1. cadmium zinc selenide (CdZn4Se5) in R3m, no. 160: r2SCAN+rVV10 incompressibility 64 GPa
2. Sc4C2S in Cmcm, no. 63: r2SCAN+rVV10 incompressibility 123 GPa